Computed values

CsNiFeF6 (space group Imma) by r²SCAN+U -> shortest Fe–F distance 1.92 Å, shortest Ni–F distance 1.97 Å, shortest Cs–F distance 3.04 Å
Ta4WIr5 (space group P4/mmm) by r2SCAN -> shortest W–Ir distance 2.75 Å, shortest Ta–Ir distance 2.79 Å
Sr2I3Br (space group C2/m) by r²SCAN+rVV10 -> shortest Sr–Br distance 3.12 Å, shortest Sr–I distance 3.28 Å
NaBaP3O9·3H2O (space group P-1) by r2SCAN -> shortest H–O distance 0.96 Å, shortest P–O distance 1.48 Å, shortest Na–O distance 2.34 Å, shortest Ba–O distance 2.70 Å
Li2Np3PuS6 (space group C2/m) by r2SCAN -> shortest Li–S distance 2.63 Å, shortest Np–S distance 2.79 Å, shortest Pu–S distance 2.80 Å
Na3CrV2Se6 (space group C2/m) by r2SCAN -> shortest Cr–Se distance 2.56 Å, shortest V–Se distance 2.57 Å, shortest Na–Se distance 2.95 Å
Ti6FeNi (space group I4/mmm) by r2SCAN -> shortest Ti–Fe distance 2.58 Å, shortest Ti–Ni distance 2.58 Å, distance between nearest titanium atoms 2.83 Å
MgMnCu4Al2 (space group P4/mmm) by r2SCAN -> shortest Cu–Al distance 2.56 Å, shortest Mn–Cu distance 2.56 Å, shortest Mg–Cu distance 2.62 Å
FeTi5(PO4)6 (space group P1) by r²SCAN+U -> shortest P–O distance 1.49 Å, shortest Ti–O distance 1.86 Å, shortest Fe–O distance 2.00 Å
RbTlHg2F8 (space group P2/m) by r2SCAN -> shortest Hg–F distance 2.03 Å, shortest Tl–F distance 2.11 Å, shortest Rb–F distance 2.71 Å
LaMgGe (space group P4/nmm) by r2SCAN -> shortest Mg–Ge distance 2.80 Å, shortest La–Ge distance 3.25 Å
Nb3SI4Br3 (space group P3m1) by r²SCAN+rVV10 -> shortest Nb–S distance 2.40 Å, shortest Nb–Br distance 2.56 Å, shortest Nb–I distance 2.90 Å
Pb3P6O6N8 (space group P-3) by r2SCAN -> shortest P–O distance 1.53 Å, shortest P–N distance 1.59 Å, shortest Pb–O distance 2.64 Å
CuInGaO4 (space group R3m) by r2SCAN -> shortest Ga–O distance 1.89 Å, shortest Cu–O distance 1.94 Å, shortest In–O distance 2.18 Å
RbPu2Br5 (space group I4/mcm) by r²SCAN+rVV10 -> shortest Pu–Br distance 3.05 Å, shortest Rb–Br distance 3.52 Å
LiLa2PuS5 (space group Cmc2_1) by r2SCAN -> shortest Li–S distance 2.35 Å, shortest Pu–S distance 2.68 Å, shortest La–S distance 2.92 Å